First-principles data

With BEEF-vdW (VASP, free layers: 2, layers: 4), we obtain for O adsorbed on monolayer Re on W(110) under -3% strain an O adatom adsorption energy (1/4 ML) of -3.16 eV and an adsorption energy of oxygen on increasing the coverage from 1/4 to 1/2 ML of -2.93 eV.

Calculations on the O/Ir(1 ML)/Ru/Ir(111) system subjected to +3% strain with r2SCAN (VASP, free layers: 2, k points: 12, layers: 4, spin orbit: True) yield an O adatom adsorption energy (1/4 ML) of -1.86 eV and a vertical vibrational frequency of oxygen at a coverage of 1/4 monolayer of 425 1/cm.

With the mean of r2SCAN and BEEF-vdW, we obtain for oxygen on a monolayer of Ir on Ir on Os(0001) at +2.45% strain an O adatom adsorption energy (1/4 ML) of -1.97 eV, an adsorption-induced work-function shift ΔΦ at θ = 1/4 ML of 0.11 eV and a surface–subsurface layer swap energy with adsorbed O of 0.00 eV atom⁻¹.

With the mean of r2SCAN and BEEF-vdW, we obtain for the O/Cu(1 ML)/Rh/Cu(111) system subjected to +1% strain an O adatom adsorption energy (1/4 ML) of -1.84 eV, an adsorption energy of oxygen on increasing the coverage from 1/4 to 1/2 ML of -0.28 eV and a surface–subsurface layer swap energy with adsorbed O of -0.087 eV atom⁻¹.

With the mean of r2SCAN and BEEF-vdW, we obtain for chemisorbed O on 1 ML Zn/Os(0001) an O adatom adsorption energy (1/4 ML) of -1.93 eV, an adsorption energy of oxygen on increasing the coverage from 1/4 to 1/2 ML of -1.47 eV, a differential O chemisorption energy (1/2 → 1 ML) of 0.48 eV, an adsorption-induced work-function shift ΔΦ at θ = 1/4 ML of 0.70 eV, a vertical vibrational frequency of oxygen at a coverage of 1/4 monolayer of 402 1/cm and a surface–subsurface layer swap energy with adsorbed O of 0.84 eV atom⁻¹.

With the mean of r2SCAN and BEEF-vdW, we obtain for oxygen on Al(111) at -3% strain an O adatom adsorption energy (1/4 ML) of -4.37 eV, an adsorption energy of oxygen on increasing the coverage from 1/4 to 1/2 ML of -4.50 eV, a differential O chemisorption energy (1/2 → 1 ML) of -4.85 eV, an adsorption-induced work-function shift ΔΦ at θ = 1/4 ML of 0.06 eV, a vertical vibrational frequency of oxygen at a coverage of 1/4 monolayer of 404 1/cm and a surface–subsurface layer swap energy with adsorbed O of 0.00 eV atom⁻¹.

Calculations on O on Ag(111) under -4% strain with BEEF-vdW (Quantum ESPRESSO, free layers: 3, k points: 12, layers: 6) yield an O adatom adsorption energy (1/4 ML) of -0.36 eV and an adsorption-induced work-function shift ΔΦ at θ = 1/4 ML of 1.7 eV.

With the mean of r2SCAN and BEEF-vdW, we obtain for oxygen on a monolayer of Mo on Ru(0001) at +1% strain an O adatom adsorption energy (1/4 ML) of -4.35 eV and a surface–subsurface layer swap energy with adsorbed O of 0.47 eV atom⁻¹.

Calculations on chemisorbed O on 1 ML Al/Ru(0001) with the mean of r2SCAN and BEEF-vdW yield an O adatom adsorption energy (1/4 ML) of -4.56 eV, an adsorption energy of oxygen on increasing the coverage from 1/4 to 1/2 ML of -4.49 eV, a differential O chemisorption energy (1/2 → 1 ML) of -4.60 eV, an adsorption-induced work-function shift ΔΦ at θ = 1/4 ML of 0.38 eV, a vertical vibrational frequency of oxygen at a coverage of 1/4 monolayer of 477 1/cm and a surface–subsurface layer swap energy with adsorbed O of 1.2 eV atom⁻¹.

With HSE06 (our DFT code), we obtain for O on Pt(111) under +5% strain an O adatom adsorption energy (1/4 ML) of -1.59 eV and an adsorption-induced work-function shift ΔΦ at θ = 1/4 ML of 0.28 eV.

Calculations on O adsorbed on monolayer Ir on Cu(111) under +3.6% strain with BEEF-vdW (VASP, free layers: 2, k points: 12, layers: 4, spin orbit: False) yield an O adatom adsorption energy (1/4 ML) of -1.69 eV and a vertical vibrational frequency of oxygen at a coverage of 1/4 monolayer of 537 1/cm.

Calculations on O adsorbed on monolayer Pt on Ir(111) under +2% strain with r2SCAN (VASP, free layers: 2, k points: 12, layers: 4, spin orbit: False) yield an O adatom adsorption energy (1/4 ML) of -0.86 eV and a vertical vibrational frequency of oxygen at a coverage of 1/4 monolayer of 465 1/cm.

Calculations on chemisorbed O on 1 ML of Mo on Rh-covered Ir(111) strained by +0.8% with the mean of r2SCAN and BEEF-vdW yield an O adatom adsorption energy (1/4 ML) of -4.30 eV, an adsorption energy of oxygen on increasing the coverage from 1/4 to 1/2 ML of -4.25 eV, a differential O chemisorption energy (1/2 → 1 ML) of -3.76 eV, an adsorption-induced work-function shift ΔΦ at θ = 1/4 ML of -0.14 eV, a vertical vibrational frequency of oxygen at a coverage of 1/4 monolayer of 514 1/cm and a surface–subsurface layer swap energy with adsorbed O of 0.40 eV atom⁻¹.

Calculations on chemisorbed O on 1 ML Al/Ta(110) with r2SCAN (VASP, four layers) yield an O adatom adsorption energy (1/4 ML) of -4.56 eV and a vertical vibrational frequency of oxygen at a coverage of 1/4 monolayer of 344 1/cm.

With BEEF-vdW (VASP, free layers: 3, k points: 12, layers: 7), we obtain for oxygen on a monolayer of Re on Os on Ru(0001) at +0.6% strain an O adatom adsorption energy (1/4 ML) of -3.24 eV, an adsorption energy of oxygen on increasing the coverage from 1/4 to 1/2 ML of -3.19 eV and a differential O chemisorption energy (1/2 → 1 ML) of -2.85 eV.

Calculations on O adsorbed on monolayer Tc on Ru(0001) under +2% strain with r2SCAN (VASP, free layers: 2, k points: 12, layers: 4) yield an O adatom adsorption energy (1/4 ML) of -3.96 eV, an adsorption energy of oxygen on increasing the coverage from 1/4 to 1/2 ML of -3.59 eV and a differential O chemisorption energy (1/2 → 1 ML) of -3.16 eV.